Computed values

crystal; space group; case; method; result
HfZrAl; P63/mmc, hexagonal; -; DFT (r2SCAN); phonon-limited resistivity at 300 K 48.9 μΩ cm
CdHg5S2Se4; P1, triclinic; (001) biaxial strain, ε = +0.5%; CAM-B3LYP; calculated smallest direct gap 2.460 eV